Computed values

[DFT-LDA] Ca2CdO3 in P-3m1 (remark: doubtful: it includes the strain energy of another functional's geometry): heat of formation = -2.8 eV/atom
[GGA-PBEsol] SrGa4O7 in C2/c: heat of formation = -2.1 eV/atom
[MACE-MPA-0 (machine-learned potential)] KLiZnO2 in C2/m: heat of formation = -1.6 eV/atom
[DFT-LDA] GaAl₂Sb₃ in Cc (remark: doubtful: it includes the strain energy of another functional's geometry): heat of formation = -0.1 eV/atom
[SevenNet-0 (machine-learned potential)] Sc₅NO₅ in C2/m: heat of formation = -3.0 eV/atom
[r2SCAN meta-GGA] NaLiRaSnSe₄ in I4̄: heat of formation = -1.3 eV/atom
[HSE06 hybrid DFT] ordered Mg₀.₂₅Cd₀.₅Zn₀.₂₅Te₀.₂₅S₀.₇₅ in Cm: heat of formation = -0.9 eV/atom
[r2SCAN meta-GGA] MgCoO₃ in R3̄: heat of formation = -1.8 eV/atom
[GGA-PBEsol] PtCuAl in F4̄3m: heat of formation = -0.4 eV/atom
[WC] La6As3BiSb2 in C2/m (remark: doubtful: it includes the strain energy of another functional's geometry): heat of formation = -1.3 eV/atom
[r2SCAN meta-GGA] MnFeB2 in Amm2: heat of formation = -0.4 eV/atom
[PET-OMat-S (machine-learned potential)] ordered Mg₀.₂₅Zn₀.₇₅LaSn in C2/m: heat of formation = -0.6 eV/atom
[r²SCAN+D3(BJ)] TiGeTe₄ in Cmc2₁: heat of formation = -0.4 eV/atom
[HSE06 hybrid DFT] ordered Pt₂Ge₀.₂Si₀.₈ in C2/m (remark: doubtful: it includes the strain energy of another functional's geometry): heat of formation = -0.8 eV/atom
[GGA-PBEsol] ordered ScTiNi₄Al₁.₅Ga₀.₅ in Cm: heat of formation = -0.6 eV/atom
[GGA-PBEsol] Ta₂Ru in P4/mmm: heat of formation = -0.3 eV/atom
[PET-OMat-S (machine-learned potential)] NbZnGa in P4/nmm: heat of formation = -0.2 eV/atom
[GGA-PBEsol] Rh₂Co₄Pt in R3m: heat of formation = 0.1 eV/atom
[DFT-LDA] TiNb₂Si₂ in P4/mbm (remark: doubtful: it includes the strain energy of another functional's geometry): heat of formation = -0.8 eV/atom
[PET-OMAD-S (machine-learned potential)] Y₈PtP₃Te₄ in R3̄m: heat of formation = -1.5 eV/atom
[HSE06 hybrid DFT] Mg₂ZnSn₅O₈ in Pmm2 (remark: doubtful: it includes the strain energy of another functional's geometry): heat of formation = -1.5 eV/atom
[r2SCAN meta-GGA] BaPdZn₂ in Cmcm: heat of formation = -0.5 eV/atom
[PET-OMat-S (machine-learned potential)] CaRh₂Ge₂ in P4/nmm: heat of formation = -0.7 eV/atom
[r²SCAN+rVV10] ilmenite-type NaMnCl₃: heat of formation = -1.9 eV/atom [observed: formation enthalpy = -214.5 kcal/mol (298 K, solution calorimetry)]